Relaxed structures from a DFT study of Mg on Hf's site near the interface of monoclinic HfO2(001) on amorphous SiO2

They can include metastable forms and reference structures, such as a clean host or a free molecule. Learned potentials proposed many of the starting structures, and made any amorphous part.

A periodic cell (Hf49MgO178Si39, charge -1, net moment 1 μB), relaxed in HSE06:
267
Lattice="11.4649 0 0 0.1224 11.5557 0 0 0 26.6217" pbc="T T T"
O 0.457 4.03 0.021
O 3.418 11.269 0.037
O 10.434 1.792 0.074
O 5.975 4.131 0.126
O 1.004 6.662 0.065
O 7.795 8.813 0.055
O 3.116 8.38 0.236
O 2.743 2.257 0.519
O 9.526 5.335 0.542
O 0.705 9.364 0.588
O 7.355 0.226 0.697
Hf 5.596 11.306 0.722
O 6.097 6.371 0.773
Mg 4.105 6.565 0.798
Hf 10.309 9.025 0.943
Hf 0.718 2.201 1.216
Hf 7.614 4.664 1.215
Hf 9.044 0.801 1.394
Hf 4.549 3.151 1.469
Hf 2.365 9.951 1.505
Hf 0.162 5.606 1.57
O 8.182 2.781 1.713
Hf 6.969 7.923 1.677
O 1.208 0.327 1.79
O 3.607 4.907 1.754
O 5.768 9.542 1.759
O 10.642 7.336 2.036
O 5.441 1.472 2.392
O 10.09 10.713 2.398
O 0.909 3.752 2.513
O 7.854 6.113 2.636
O 10.766 1.76 2.714
O 3.222 8.437 2.713
O 3.959 10.983 2.69
O 6.215 4.076 2.759
O 8.609 8.637 2.753
O 1.574 6.26 2.891
O 3.472 2.826 3.234
O 8.133 0.61 3.288
O 10.369 5.122 3.261
O 1.198 9.742 3.283
O 5.842 7.526 3.409
Hf 7.12 2.341 3.629
Hf 0.342 11.551 3.62
Hf 2.616 4.667 3.653
Hf 9.523 6.954 3.745
Hf 4.811 9.305 3.692
Hf 3.977 1.01 4.018
Hf 10.862 3.363 4.133
Hf 1.785 7.938 4.144
Hf 8.671 10.308 4.069
Hf 6.311 5.695 4.192
O 1.943 0.762 4.417
O 6.656 10.04 4.402
O 8.84 3.077 4.473
O 4.316 5.377 4.503
O 11.236 7.578 4.603
O 5.867 1.326 5.021
O 10.539 10.56 5.045
O 1.304 3.652 5.093
O 8.224 5.94 5.188
O 3.677 8.237 5.212
O 11.155 1.471 5.322
O 4.369 10.718 5.314
O 6.595 3.785 5.352
O 2.074 6.089 5.437
O 8.956 8.398 5.395
O 3.599 2.042 5.899
O 1.376 8.992 5.935
O 8.279 11.296 5.911
O 10.499 4.372 5.969
O 5.96 6.619 6.048
Hf 6.287 10.963 6.246
Hf 1.598 1.743 6.256
Hf 8.486 4.063 6.324
Hf 10.863 8.631 6.34
Hf 3.931 6.365 6.377
Hf 9.908 0.42 6.684
Hf 5.316 2.749 6.693
Hf 3.12 9.659 6.741
Hf 0.778 5.065 6.772
Hf 7.715 7.353 6.796
O 2.147 11.456 7.048
O 8.965 2.23 7.111
O 4.382 4.535 7.15
O 6.715 9.132 7.093
O 11.318 6.858 7.246
O 6.211 1.049 7.641
O 10.882 10.292 7.648
O 1.657 3.36 7.708
O 8.579 5.652 7.797
O 4.003 7.962 7.796
O 0.104 1.298 7.94
O 4.792 10.525 7.918
O 7.026 3.63 7.975
O 2.457 5.918 8.048
O 9.363 8.197 8.048
O 8.828 0.084 8.509
O 4.287 2.429 8.53
O 2.014 9.307 8.515
O 11.165 4.71 8.624
O 6.668 7.038 8.685
Hf 7.915 1.873 8.875
Hf 5.675 8.812 8.925
Hf 1.094 11.119 8.859
Hf 3.332 4.207 8.96
Hf 10.244 6.512 9.063
Hf 4.713 0.598 9.263
Hf 9.386 9.844 9.347
Hf 0.167 2.894 9.357
Hf 7.111 5.205 9.423
Hf 2.5 7.557 9.447
O 2.716 0.256 9.664
O 7.402 9.537 9.729
O 9.641 2.446 9.859
O 5.104 4.894 9.862
O 0.537 7.105 9.931
O 6.593 0.844 10.241
O 11.261 10.134 10.203
O 2.025 3.179 10.301
O 8.964 5.385 10.415
O 4.432 7.74 10.4
O 0.472 0.992 10.544
O 7.342 3.293 10.517
O 5.146 10.23 10.506
O 2.84 5.598 10.638
O 9.703 7.908 10.745
O 4.326 1.624 11.057
O 2.115 8.835 11.113
O 8.976 10.955 11.136
O 11.259 3.87 11.253
Hf 2.333 1.207 11.508
O 6.721 6.123 11.523
Hf 9.225 3.63 11.572
Hf 4.719 5.927 11.616
Hf 7.07 10.452 11.593
Hf 0.123 8.249 11.71
Hf 6.136 2.2 11.774
Hf 10.764 11.529 11.824
Hf 3.857 9.465 11.89
Hf 1.56 4.589 12.02
O 3.03 11.143 12.347
Hf 8.424 7.027 12.371
O 7.54 8.758 12.378
O 5.017 3.853 12.49
O 1.47 6.873 12.579
O 11.024 9.838 12.716
O 9.639 1.641 12.798
O 2.545 2.887 12.835
O 7.202 0.672 12.872
O 7.618 3.071 13.026
O 4.011 7.714 13.003
O 9.361 4.93 13.095
O 5.461 10.499 13.087
O 0.684 0.644 13.162
O 10.493 7.062 13.184
O 3.299 5.387 13.271
Si 3.999 3.1 13.53
O 4.782 1.595 13.59
Si 8.247 1.705 13.632
Si 2.728 6.878 13.586
O 0.487 4.774 13.654
Si 10.598 5.572 13.937
Si 5.032 0.052 14.223
O 1.609 9.813 14.273
O 8.081 6.923 14.364
Si 0.819 11.265 14.466
O 3.877 3.486 15.051
O 2.324 7.397 15.07
O 10.79 10.991 15.088
O 3.925 11.063 15.079
O 8.188 1.691 15.259
O 6.132 0.253 15.38
O 10.428 5.37 15.544
Si 1.632 8.787 15.536
O 8.982 9.077 15.61
O 1.504 0.395 15.72
Si 8.226 7.635 15.777
O 0.091 8.617 15.965
Si 10.376 9.74 16.039
Si 6.883 1.392 16.222
Si 2.897 11.125 16.301
O 5.987 2.743 16.441
O 6.765 7.857 16.412
Si 4.587 3.577 16.48
O 2.467 9.594 16.68
O 4.728 5.161 16.752
O 8.995 6.829 16.988
Si 10.243 5.814 17.081
O 3.523 2.967 17.522
O 10.289 10.273 17.546
O 3.397 0.322 17.575
O 0.113 6.561 17.608
O 4.563 7.711 17.642
O 7.208 0.776 17.683
Si 6.074 8.315 17.777
Si 4.171 6.155 17.907
O 6.316 9.9 17.883
O 2.593 6.017 18.129
O 10.022 4.637 18.222
Si 3.081 1.69 18.387
O 1.513 1.716 18.739
Si 7.043 11.086 18.707
Si 1.175 6.369 18.798
Si 10.082 10.574 19.102
O 4.954 5.651 19.223
O 6.639 7.683 19.172
O 8.48 10.693 19.36
O 10.754 0.371 19.463
O 4 1.73 19.697
Si 10.699 4.362 19.703
O 0.639 5.17 19.742
O 1.3 7.708 19.67
Si 0.396 1.46 19.887
O 5.979 11.407 19.874
O 11.024 2.824 20.036
Si 6.115 6.419 20.028
O 10.742 9.393 19.999
O 7.345 5.428 20.292
O 1.823 10.11 20.485
Si 0.726 8.909 20.558
Si 4.835 0.785 20.696
O 9.756 4.857 20.924
O 1.195 0.98 21.234
O 5.416 6.821 21.442
Si 8.284 5.017 21.542
O 3.818 11.532 21.545
O 5.827 1.705 21.562
Si 2.217 11.218 21.613
O 5.189 4.199 21.937
O 0.589 8.47 22.11
O 7.711 3.604 22.154
Si 6.208 3.022 22.387
Si 4.975 5.696 22.517
O 8.203 6.215 22.647
O 3.455 5.79 23.002
O 1.788 10.583 23.055
Si 0.886 9.27 23.494
O 5.908 5.851 23.825
O 5.978 2.583 23.93
Si 7.313 6.625 23.964
O 10.947 9.715 24.133
O 6.995 8.178 24.209
O 10.157 0.6 24.291
O 1.56 4.687 24.281
O 11.149 2.945 24.392
Si 3.063 5.174 24.449
O 8.347 10.293 24.436
O 1.653 8.316 24.541
O 3.509 1.471 24.624
O 10.593 5.469 24.76
Si 9.851 10.674 24.821
Si 4.74 2.514 24.947
O 4.006 3.964 24.935
Si 0.213 4.328 25.057
Si 11.046 1.567 25.188
O 8.082 6.009 25.244
Si 7.234 9.42 25.263
O 3.208 6.364 25.535
O 5.936 10.299 25.629
O 1.094 1.066 25.654
Si 9.601 6.231 25.784
Si 2.071 7.585 25.926
Si 2.716 1.057 25.984
O 10.008 7.742 26.011
O 5.2 1.939 26.405
O 9.917 10.761 26.434

A periodic cell (Hf49MgO178Si39, charge -1, net moment 1 μB), relaxed in HSE06:
267
Lattice="11.4649 0 0 0.1224 11.5557 0 0 0 26.6217" pbc="T T T"
O 0.52 4.036 0.018
O 10.478 1.79 0.096
O 7.984 8.881 0.121
O 3.452 11.303 0.066
O 2.981 8.574 0.166
O 6.17 4.082 0.292
O 2.769 2.284 0.537
O 9.646 5.258 0.52
O 0.658 9.216 0.473
O 7.451 0.258 0.62
O 5.668 6.944 0.595
Hf 5.675 11.395 0.699
Mg 3.792 6.822 0.994
Hf 10.046 8.985 0.961
Hf 0.776 2.192 1.213
Hf 7.743 4.493 1.241
Hf 9.11 0.783 1.413
Hf 4.708 3.238 1.421
Hf 0.158 5.542 1.581
Hf 6.823 7.946 1.626
Hf 2.437 10.034 1.556
O 1.199 0.284 1.767
O 8.319 2.69 1.821
O 3.678 4.931 1.829
O 5.838 9.705 1.866
O 10.67 7.311 1.973
O 5.489 1.457 2.383
O 10.133 10.689 2.385
O 0.924 3.744 2.522
O 7.782 6.152 2.486
O 10.827 1.73 2.737
O 3.282 8.383 2.654
O 8.682 8.645 2.718
O 6.313 4.026 2.828
O 1.601 6.256 2.842
O 3.881 10.973 2.76
O 3.54 2.834 3.242
O 10.344 5.089 3.206
O 1.222 9.714 3.247
O 8.148 0.547 3.288
O 5.875 7.552 3.458
Hf 2.676 4.647 3.627
Hf 0.353 11.533 3.632
Hf 7.154 2.287 3.677
Hf 9.516 6.95 3.687
Hf 4.842 9.325 3.723
Hf 3.99 1.041 4.02
Hf 10.884 3.341 4.146
Hf 1.796 7.916 4.117
Hf 8.683 10.276 4.08
Hf 6.329 5.696 4.165
O 1.949 0.771 4.409
O 8.874 3.028 4.51
O 4.346 5.37 4.522
O 6.678 10.009 4.456
O 11.232 7.561 4.561
O 5.878 1.306 5.041
O 10.554 10.545 5.039
O 1.315 3.634 5.098
O 8.233 5.927 5.118
O 3.673 8.235 5.195
O 11.166 1.459 5.334
O 4.391 10.71 5.337
O 6.621 3.766 5.385
O 2.086 6.085 5.417
O 8.964 8.38 5.376
O 3.612 2.034 5.907
O 10.511 4.388 5.946
O 1.379 8.982 5.905
O 8.296 11.292 5.92
O 5.978 6.603 6.05
Hf 1.609 1.74 6.262
Hf 8.499 4.053 6.326
Hf 10.873 8.617 6.321
Hf 6.299 10.957 6.272
Hf 3.946 6.358 6.371
Hf 9.916 0.414 6.692
Hf 5.33 2.748 6.708
Hf 3.122 9.65 6.734
Hf 0.794 5.059 6.759
Hf 7.719 7.348 6.779
O 2.151 11.445 7.043
O 8.987 2.233 7.133
O 6.733 9.125 7.11
O 4.39 4.531 7.157
O 11.329 6.852 7.229
O 10.889 10.28 7.638
O 6.222 1.048 7.657
O 1.668 3.356 7.711
O 8.583 5.656 7.765
O 4.012 7.959 7.786
O 0.117 1.292 7.946
O 4.799 10.519 7.927
O 7.038 3.623 7.99
O 2.462 5.916 8.039
O 9.371 8.19 8.038
O 8.836 0.078 8.514
O 4.294 2.428 8.542
O 2.013 9.297 8.501
O 11.166 4.702 8.608
O 6.677 7.033 8.682
Hf 7.924 1.868 8.888
Hf 5.681 8.805 8.929
Hf 1.1 11.111 8.858
Hf 3.335 4.205 8.962
Hf 10.248 6.506 9.05
Hf 4.715 0.593 9.273
Hf 9.387 9.833 9.345
Hf 0.171 2.893 9.358
Hf 7.114 5.203 9.416
Hf 2.501 7.553 9.441
O 2.719 0.251 9.668
O 7.404 9.532 9.736
O 9.649 2.434 9.872
O 5.108 4.896 9.864
O 0.535 7.106 9.918
O 11.261 10.13 10.197
O 6.595 0.841 10.252
O 2.027 3.178 10.306
O 8.969 5.369 10.383
O 4.433 7.737 10.398
O 0.477 0.99 10.543
O 7.345 3.29 10.525
O 5.148 10.227 10.51
O 2.84 5.598 10.631
O 9.699 7.904 10.742
O 4.328 1.617 11.069
O 2.115 8.839 11.101
O 8.976 10.956 11.134
O 11.259 3.877 11.248
Hf 2.332 1.211 11.515
O 6.727 6.13 11.527
Hf 9.224 3.634 11.571
Hf 4.722 5.931 11.611
Hf 7.069 10.462 11.595
Hf 0.117 8.255 11.699
Hf 6.137 2.204 11.781
Hf 10.761 11.537 11.817
Hf 3.853 9.471 11.889
Hf 1.56 4.593 12.019
Hf 8.414 7.042 12.392
O 7.537 8.773 12.391
O 3.023 11.144 12.353
O 5.017 3.859 12.481
O 1.462 6.875 12.562
O 11.025 9.845 12.706
O 9.64 1.649 12.797
O 2.547 2.894 12.847
O 7.205 0.678 12.876
O 7.62 3.078 13.034
O 4.001 7.727 13.006
O 9.351 4.956 13.077
O 5.457 10.514 13.085
O 0.683 0.653 13.155
O 10.486 7.082 13.196
O 3.293 5.399 13.258
Si 4.004 3.116 13.533
O 4.779 1.608 13.607
Si 8.25 1.711 13.635
O 0.477 4.785 13.649
Si 2.715 6.886 13.576
Si 10.589 5.584 13.93
Si 5.027 0.059 14.229
O 1.595 9.815 14.267
O 8.051 6.942 14.381
Si 0.809 11.27 14.457
O 3.92 3.555 15.042
O 2.293 7.395 15.058
O 10.774 11.006 15.067
O 3.919 11.066 15.08
O 8.191 1.69 15.261
O 6.132 0.253 15.382
O 10.394 5.363 15.53
Si 1.608 8.788 15.529
O 8.954 9.104 15.601
O 1.493 0.392 15.715
Si 8.209 7.659 15.793
O 11.53 8.637 15.962
Si 10.352 9.764 16.025
Si 6.886 1.39 16.224
Si 2.884 11.117 16.297
O 5.991 2.738 16.446
Si 4.6 3.584 16.488
O 6.764 7.866 16.471
O 2.454 9.585 16.671
O 4.773 5.149 16.831
O 9.01 6.865 16.988
Si 10.236 5.826 17.064
O 3.501 2.952 17.475
O 10.259 10.313 17.526
O 3.373 0.31 17.578
O 0.13 6.549 17.56
O 7.212 0.779 17.684
O 4.544 7.709 17.657
Si 6.044 8.334 17.819
O 6.274 9.923 17.903
Si 4.168 6.154 17.951
O 2.587 5.985 18.123
O 9.999 4.665 18.214
Si 3.046 1.693 18.358
O 1.474 1.733 18.689
Si 7.024 11.103 18.717
Si 1.171 6.378 18.771
Si 10.06 10.596 19.087
O 6.567 7.743 19.249
O 4.902 5.704 19.314
O 8.459 10.691 19.364
O 10.716 0.402 19.451
O 1.315 7.747 19.593
O 3.955 1.753 19.673
Si 10.672 4.396 19.696
O 0.603 5.221 19.746
Si 0.367 1.491 19.85
O 5.97 11.458 19.884
O 11.007 2.858 20.01
O 10.745 9.413 19.961
Si 6.054 6.483 20.122
O 7.305 5.513 20.363
O 1.819 10.151 20.434
Si 0.738 8.935 20.496
Si 4.804 0.833 20.683
O 9.72 4.87 20.915
O 1.179 1.022 21.19
O 3.672 0.013 21.534
O 5.768 1.788 21.535
O 5.369 6.866 21.548
Si 8.269 5.052 21.573
Si 2.193 11.259 21.571
O 5.117 4.256 22.048
O 0.62 8.469 22.043
O 7.666 3.644 22.157
Si 6.165 3.069 22.408
Si 4.968 5.755 22.659
O 8.266 6.219 22.711
O 1.72 10.631 23.001
O 3.506 5.923 23.275
Si 0.811 9.319 23.41
O 5.997 2.554 23.934
O 5.986 5.851 23.898
Si 7.383 6.613 24.036
O 10.823 9.729 23.955
O 10.181 0.618 24.301
O 1.634 4.559 24.27
O 7.118 8.171 24.287
O 11.154 2.927 24.404
O 8.322 10.376 24.482
O 3.492 1.506 24.596
Si 3.071 5.145 24.634
O 1.495 8.441 24.571
O 10.666 5.448 24.726
Si 9.853 10.695 24.795
Si 4.768 2.486 24.959
O 4.098 3.962 25.042
Si 0.267 4.293 25.041
Si 11.084 1.557 25.209
O 8.137 5.985 25.319
Si 7.299 9.423 25.321
O 1.131 1.073 25.681
O 5.973 10.227 25.708
Si 9.679 6.173 25.779
O 3.032 6.16 25.887
Si 2.771 1.094 25.997
O 10.113 7.681 25.996
Si 1.549 8.175 26.167
O 5.165 1.818 26.387
O 10.03 10.717 26.404
O 1.098 6.657 26.607

A periodic cell (Hf49MgO178Si39, charge -2), relaxed in HSE06:
267
Lattice="11.4649 0 0 0.1224 11.5557 0 0 0 26.6217" pbc="T T T"
O 0.455 4.016 0.01
O 0.981 6.633 0.039
O 3.356 11.22 -0.002
O 10.415 1.799 0.069
O 7.871 8.88 0.104
O 6.013 3.935 0.196
O 3.095 8.35 0.235
O 2.724 2.246 0.498
O 9.539 5.312 0.555
O 0.667 9.339 0.615
O 7.358 0.232 0.681
Hf 5.588 11.331 0.687
Mg 4.148 6.549 0.754
O 6.106 6.51 0.754
Hf 10.244 9.024 0.94
Hf 7.494 4.673 1.15
Hf 0.718 2.199 1.201
Hf 9.021 0.849 1.409
Hf 4.605 3.15 1.382
Hf 2.334 9.946 1.483
Hf 0.14 5.597 1.562
O 3.613 4.907 1.726
Hf 6.958 7.97 1.705
O 1.192 0.321 1.784
O 8.197 2.787 1.768
O 5.748 9.574 1.77
O 10.63 7.331 2.023
O 5.462 1.49 2.372
O 10.082 10.746 2.397
O 0.908 3.756 2.501
O 7.831 6.151 2.64
O 10.774 1.773 2.719
O 3.212 8.46 2.715
O 3.935 11.016 2.679
O 6.21 4.113 2.775
O 8.648 8.669 2.76
O 1.567 6.269 2.879
O 3.489 2.84 3.225
O 8.123 0.623 3.301
O 10.376 5.132 3.278
O 1.189 9.75 3.293
O 5.845 7.568 3.447
Hf 0.217 0.001 3.607
Hf 7.13 2.377 3.608
Hf 2.646 4.669 3.595
Hf 9.512 6.957 3.727
Hf 4.794 9.338 3.679
Hf 3.979 1.042 3.99
Hf 10.87 3.373 4.127
Hf 1.778 7.939 4.133
Hf 8.675 10.329 4.064
Hf 6.321 5.723 4.179
O 1.94 0.785 4.41
O 6.655 10.064 4.401
O 8.85 3.082 4.497
O 4.314 5.409 4.493
O 11.227 7.593 4.599
O 5.862 1.341 5.02
O 1.308 3.663 5.088
O 10.537 10.569 5.051
O 8.228 5.949 5.197
O 3.67 8.25 5.213
O 11.152 1.48 5.328
O 4.362 10.731 5.312
O 6.596 3.803 5.356
O 2.067 6.109 5.44
O 8.946 8.408 5.402
O 3.599 2.055 5.9
O 1.371 9.001 5.939
O 8.279 11.311 5.921
O 10.504 4.382 5.978
O 5.962 6.629 6.06
Hf 1.601 1.759 6.238
Hf 6.284 10.983 6.227
Hf 8.49 4.075 6.315
Hf 10.86 8.642 6.327
Hf 3.931 6.38 6.358
Hf 9.909 0.433 6.678
Hf 5.318 2.76 6.677
Hf 3.117 9.671 6.727
Hf 0.784 5.077 6.754
Hf 7.714 7.366 6.79
O 2.141 11.468 7.046
O 8.97 2.243 7.123
O 4.375 4.545 7.144
O 6.713 9.148 7.096
O 11.313 6.867 7.245
O 6.214 1.066 7.642
O 1.659 3.375 7.709
O 10.881 10.306 7.652
O 8.581 5.668 7.806
O 4.003 7.978 7.795
O 0.104 1.312 7.945
O 4.789 10.543 7.915
O 7.027 3.645 7.978
O 2.457 5.934 8.049
O 9.363 8.21 8.054
O 8.829 0.097 8.517
O 4.289 2.442 8.531
O 2.015 9.32 8.516
O 11.166 4.721 8.629
O 6.667 7.052 8.694
Hf 1.093 11.13 8.849
Hf 7.915 1.885 8.867
Hf 3.33 4.217 8.945
Hf 5.674 8.826 8.911
Hf 10.246 6.521 9.053
Hf 4.716 0.61 9.253
Hf 0.169 2.906 9.348
Hf 9.388 9.858 9.338
Hf 7.113 5.216 9.412
Hf 2.5 7.569 9.434
O 2.718 0.266 9.663
O 7.404 9.545 9.731
O 9.642 2.456 9.865
O 5.104 4.907 9.86
O 0.537 7.121 9.928
O 6.594 0.849 10.242
O 11.26 10.14 10.205
O 2.024 3.185 10.302
O 8.96 5.396 10.423
O 4.427 7.748 10.402
O 0.474 1 10.547
O 7.34 3.303 10.518
O 5.146 10.237 10.503
O 2.837 5.604 10.635
O 9.703 7.911 10.756
O 4.328 1.632 11.059
O 2.112 8.848 11.114
O 8.976 10.961 11.142
O 11.259 3.882 11.256
Hf 2.337 1.214 11.498
O 6.719 6.136 11.534
Hf 9.225 3.642 11.566
Hf 4.719 5.939 11.603
Hf 7.071 10.455 11.587
Hf 0.124 8.259 11.704
Hf 6.138 2.207 11.767
Hf 10.765 11.535 11.819
Hf 3.853 9.473 11.881
Hf 1.563 4.594 12.01
Hf 8.429 7.033 12.365
O 7.545 8.765 12.386
O 3.031 11.153 12.352
O 5.019 3.857 12.49
O 1.469 6.882 12.574
O 11.03 9.848 12.721
O 9.64 1.643 12.802
O 2.545 2.892 12.835
O 7.199 0.677 12.872
O 7.619 3.076 13.027
O 4.006 7.733 13.009
O 9.366 4.933 13.099
O 5.461 10.5 13.084
O 0.679 0.649 13.169
O 10.498 7.068 13.194
O 3.303 5.398 13.265
Si 4 3.103 13.523
O 4.781 1.598 13.595
Si 8.246 1.709 13.627
Si 2.727 6.885 13.579
O 0.497 4.783 13.657
Si 10.605 5.574 13.936
Si 5.028 0.053 14.215
O 1.605 9.809 14.276
O 8.091 6.925 14.37
Si 0.81 11.26 14.462
O 3.882 3.493 15.046
O 2.317 7.39 15.069
O 10.784 10.987 15.094
O 3.922 11.065 15.075
O 8.185 1.688 15.257
O 6.128 0.245 15.378
O 10.431 5.356 15.546
Si 1.629 8.781 15.536
O 8.975 9.079 15.635
O 1.496 0.385 15.723
Si 8.235 7.626 15.785
O 11.554 8.615 15.974
Si 10.376 9.739 16.048
Si 6.883 1.381 16.217
Si 2.893 11.117 16.295
O 5.985 2.73 16.445
O 6.773 7.821 16.432
Si 4.587 3.568 16.477
O 2.471 9.584 16.678
O 4.735 5.149 16.761
O 9.016 6.827 16.996
Si 10.257 5.804 17.082
O 3.518 2.955 17.512
O 3.395 0.311 17.573
O 0.138 6.54 17.598
O 10.299 10.28 17.554
O 7.213 0.761 17.676
O 4.572 7.694 17.664
Si 6.088 8.291 17.795
Si 4.184 6.136 17.924
O 6.337 9.875 17.885
O 10.03 4.637 18.235
O 2.608 5.994 18.153
Si 3.083 1.68 18.383
O 1.517 1.708 18.742
Si 7.051 11.074 18.703
Si 1.185 6.364 18.803
Si 10.091 10.575 19.111
O 4.975 5.625 19.232
O 6.647 7.664 19.195
O 8.487 10.691 19.365
O 10.756 0.374 19.477
O 1.311 7.719 19.649
O 4.009 1.724 19.688
Si 10.702 4.364 19.72
O 0.636 5.183 19.761
Si 0.405 1.458 19.897
O 5.976 11.39 19.861
O 11.04 2.826 20.041
O 10.752 9.393 20.003
Si 6.124 6.398 20.052
O 7.355 5.412 20.323
O 1.831 10.115 20.477
Si 0.74 8.91 20.555
Si 4.845 0.778 20.687
O 9.757 4.843 20.944
O 1.207 0.977 21.239
O 5.851 1.696 21.535
O 5.409 6.8 21.457
O 3.83 11.527 21.538
Si 8.289 4.997 21.579
Si 2.229 11.213 21.618
O 5.212 4.181 21.948
O 0.613 8.455 22.099
O 7.721 3.578 22.182
Si 6.216 2.993 22.403
Si 4.98 5.672 22.539
O 8.204 6.189 22.683
O 3.457 5.738 23.009
O 1.805 10.563 23.049
Si 0.896 9.253 23.492
O 5.905 5.842 23.846
O 5.952 2.518 23.924
Si 7.32 6.592 24.013
O 10.952 9.71 24.099
O 10.153 0.596 24.27
O 1.561 4.648 24.275
O 7.035 8.145 24.27
O 11.13 2.934 24.383
O 8.359 10.28 24.427
O 3.412 1.475 24.548
Si 3.065 5.125 24.463
O 1.653 8.294 24.536
O 10.589 5.455 24.75
Si 9.864 10.669 24.809
Si 4.7 2.438 24.93
O 4.02 3.924 24.956
Si 0.204 4.311 25.051
Si 11.03 1.559 25.189
O 8.077 5.944 25.279
Si 7.272 9.414 25.297
O 3.202 6.334 25.526
O 5.95 10.264 25.63
O 1.068 1.057 25.659
Si 9.607 6.199 25.805
Si 2.061 7.552 25.924
Si 2.707 1.041 25.964
O 9.993 7.721 25.997
O 5.056 1.709 26.34
O 9.949 10.761 26.412
